DFT results

211 MAX phase Ta2AlC, substitutional tin on the aluminum site, substitution level 1/8 by HSE12 -> DOS within ~0.4 eV of EF 0.255 states/eV per atom
ZnMn2Te4 in I41/amd, Cd substituting for Zn, 1 in 4 by BLYP -> DOS within ~0.4 eV of EF 0.494 states/eV per atom, spin polarization near EF 48.47 %, net μ_spin per cell 31.64 μB, largest single-site spin moment (m_max) 4.017 μB
Y5Ge3 in P6_3/mcm, #193, substitutional hafnium on the yttrium site (8-fold site), substitution level 1/20 by r²SCAN+SOC -> DOS within ~0.4 eV of EF 0.566 states/eV per atom
MgScRhZn in F-43m, #216 by r²SCAN -> DOS within ~0.4 eV of EF 0.574 states/eV per atom
cubic Sc3In, neutral indium vacancy, periodic cell with 32 atoms by GGA-PBEsol -> DOS within ~0.4 eV of EF 1.573 states/eV per atom
Zr3TiRh4 in P4/mmm, #123 by HSE12s (remark: doubtful: it relaxed to a cell whose proportions differ from the given one's by over 8%) -> DOS within ~0.4 eV of EF 0.688 states/eV per atom
ZrTiSe4 in P2/m, Sc substituting for Zr, 1 in 4 by rVV10 -> DOS within ~0.4 eV of EF 0.232 states/eV per atom
tetragonal YC2 in I4/mmm, P substituting for C, 1 in 16 by HISS -> DOS within ~0.4 eV of EF 0.197 states/eV per atom
TaPt2Pd in Pmmn, W substituting for Ta, 1 in 8 by r²SCAN -> DOS within ~0.4 eV of EF 0.450 states/eV per atom
Li2SrAg2P2 in R-3m, #166 by GGA-PBEsol -> DOS within ~0.4 eV of EF 0.126 states/eV per atom
Al3C in R-3m, #166, substitutional silicon on the aluminum site (12-fold site), substitution level 1/21 by HSEsol -> DOS within ~0.4 eV of EF 0.191 states/eV per atom
D019 WCo3 in P63/mmc, Zn substituting for W, 25% Zn by optB86b-vdW -> DOS within ~0.4 eV of EF 1.194 states/eV per atom, spin polarization near EF -23.05 %, net μ_spin per cell 6.569 μB, largest single-site spin moment (m_max) 0.790 μB